Simulation summary

* CsCl-type USb: HSE03 electronic DOS in a window of about ±0.2 eV centered on the Fermi energy 0.665 states/eV per atom, spin polarization P close to the Fermi level 70.91 %, largest local magnetic moment (spin contribution) 2.681 μB; vs experiment: USb (NaCl type, Fm-3m): ordered moment = 2.82 μB (for U, extrapolated to 0 K, neutron diffraction)
* BaTiSe3 (space group P63/mmc): LAK (remark: doubtful: it includes the strain energy of another functional's geometry) ΔE_f -1.64 eV/atom